Computed values

reaction Ru(EtCp)2(g) + 28 H2O(g) → Ru(s) + 14 CO2(g) + 37 H2(g)
functional: optB88-vdW//rev-vdW-DF2
remark: this method missed its lab check, putting depositions too far uphill
E_elec(products) − E_elec(reactants): 12.09 eV
reaction free energy at 200 °C with each gas at 1 bar: -5.69 eV
reaction free energy at 300 °C with each gas at 1 bar: -8.03 eV
reaction free energy at 400 °C with each gas at 1 bar: -10.47 eV